First-principles data

When PdSnTe4 in C2/m is calculated with rev-vdW-DF2, the K0 is 41 GPa. We ran PET-OMAD-S (machine-learned potential) on Pd2GeSb in Pmc2_1 and found that its K0 is 118 GPa. We ran PBEsol on CdZn3SeTe3 in Amm2 and found that its K0 is 51 GPa. When Pd4Au in Immm is calculated with PBEsol, the K0 is 198 GPa. When NaLaHf2O6 in R3 is calculated with SevenNet-l3i5 (machine-learned potential), the K0 is 142 GPa. We ran MACE-MPA-0 (machine-learned potential) on TaTi2C2N in P3m1 and found that its K0 is 286 GPa. When ZrCuPdAu in Pmmm is calculated with MACE-MPA-0 (machine-learned potential) (remark: doubtful: it relaxed to a cell whose proportions differ from the given one's by over 8%), the K0 is 127 GPa. When SrTaPt in P4/nmm is calculated with HSE06, the K0 is 73 GPa. We ran PBEsol on Sr3Mg3N2Sb2 in Fmmm and found that its K0 is 62 GPa. We ran PBEsol on SrAl2Bi2 in P6_3/mmc and found that its K0 is 41 GPa. When Fe3GeAl2 in P4/mmm is calculated with PBEsol, the K0 is 201 GPa. When Ga4P2AsSb in Pmm2 is calculated with GFN1-xTB (tight binding), the K0 is 63 GPa.